DFT results

Crystal, System, Functional, Remark, Reaction energy (each species adsorbed separately) [eV]
Rh(cyclo[C(CHCH3)CHCHCHCH])(chd)* → Rh(chd)* + cyclo[C(CHCH3)CHCHCHCH]* on Rh(211), "chd: 1,3-cyclohexadiene", rev-vdW-DF2, this method puts whole depositions too far uphill, -0.63